Calculated properties

scalar-relativistic CCSD(T) gives an isolated neutral Ca–Ca atom pair (lowest potential curve found, separated-atom asymptote set to zero) (remark: not checked against measurements) an energy relative to the separated atoms at R = 0.2 Å of 7785.5 eV, an energy relative to the separated atoms at R = 0.3 Å of 3306.5 eV, an energy relative to the separated atoms at R = 0.35 Å of 2267.8 eV, an energy relative to the separated atoms at R = 0.4 Å of 1614.6 eV, an energy relative to the separated atoms at R = 0.45 Å of 1180.4 eV and an energy relative to the separated atoms at R = 0.5 Å of 886.5 eV. RPBE//rev-vdW-DF2 predicts that the dissociation of adsorbed CH2CCHCCH into adsorbed CHCCHCCH and H on Mo(321) has an activation energy (E_a) relative to the adsorbed reactant state of 0.57 eV and a saddle-point energy with respect to the gaseous reactant of -3.91 eV. HSE06-D3(BJ)//r2SCAN+rVV10 with a ωB97M-V cluster correction gives the etch step (*O)SiF3 + HBr(g) → *OH + SiBrF3(g) (HBr breaking the last Si-O back bond; once the site has reacted with 2 HF) on amorphous SiO2 with a surface OH density of 4.1 nm⁻² (Si site, reactant r(Si-F) = 1.56, 1.57, 1.57 Å and r(Si-O) = 1.60 Å, rupture of the 1.60 Å bond, A_cell = 1.45 nm²) (remark: not checked against measurements; one patch of a glass that a learned potential made; one site of one small amorphous model; the surface is metastable, as it has a lower form) an adsorption energy of the pre-reaction complex (negative if exothermic) of -0.40 eV, an energy of the separated products relative to the separated reactants of 0.60 eV and a reaction energy from separated reactants to adsorbed products of 0.15 eV. HSE06-D3(BJ)//r2SCAN+rVV10 gives tetrakis(ethylmethylamido)hafnium adsorbed on amorphous Si2N2O with 1.7 NH2, 3.4 OH and 3.4 NH per nm² (1.18 nm² cell) (remark: not checked against measurements; crowded by its periodic images; one patch of a glass that a learned potential made; the slab has a lower form) an energy change on adsorption of the intact molecule (negative if bound) of -1.40 eV. r2SCAN-D4//ωB97X-D3(BJ) gives an intermediate of the gas-phase ligand exchange HfF4 + AlH3 → HfHF3 + AlH2F (singlet, with both the old and the new bonds) (remark: not checked against measurements) a ΔH(298 K) relative to separated reactants of -115.2 kJ/mol. PBE0-D3(BJ)//ωB97X-D3(BJ) gives the gas-phase dissociative ionization e⁻ + SnMe3I → SnMe2I + CH3⁺ + 2 e⁻ (remark: not checked against measurements) a thermodynamic threshold (T = 0 K) of 12.79 eV. LAK on r2SCAN geometries predicts that an O atom (bonded to 1 In and 2 Ga at 1.85 to 2.17 Å) in In-Ga-O in the amorphous phase (In:Ga at. ratio 1:2) (defect-free quenched configuration #1) (remark: such values missed their lab check; a learned potential made the glass) has a ¹⁷O quadrupolar coupling constant C_Q of 5.75 MHz. r2SCAN predicts that a freestanding 0.62-nm-thick (111)-oriented thin film of cubic copper (Fm-3m) (3-atomic-layer slab, ordered Cl adsorption on the top side at a coverage of 9 × 10¹⁴ atoms/cm², conduction along [1-21] at 300 K) (remark: not checked against measurements; the adsorbed atoms are so close that they probably repel and overlap) has a width-normalized ballistic conductance at ΔE_F = -0.2 eV of 9.04 G₀/nm, a width-normalized ballistic conductance at ΔE_F = -0.1 eV of 9.15 G₀/nm, a width-normalized ballistic conductance at ΔE_F = +0.1 eV of 9.37 G₀/nm and a width-normalized ballistic conductance at ΔE_F = +0.2 eV of 9.87 G₀/nm.